Calculated properties

Within transition-state theory on HSE06-D3(BJ)//r2SCAN+rVV10, the reaction O-H* + SiH2I2 → O-SiH2I* + HI on methylated a-SiO₂ slab modeling SiOCH, bearing 2.8 Si-CH₃ groups and 1.4 OH groups per nm² (A = 1.45 nm², P = 10 Pa) (remark: r2SCAN+rVV10 missed its lab check on sticking probabilities; one patch of a glass that a learned potential made; the slab may have a lower form) is found to have a log10 of the net rate per site in s⁻¹, ignoring competing reactions (150 °C) of -3.9, a log10 of the net rate per site in s⁻¹, ignoring competing reactions (250 °C) of -3.5, a log10 of the net rate per site in s⁻¹, ignoring competing reactions (350 °C) of -3.3 and a log10 of the net rate per site in s⁻¹, ignoring competing reactions (450 °C) of -3.0.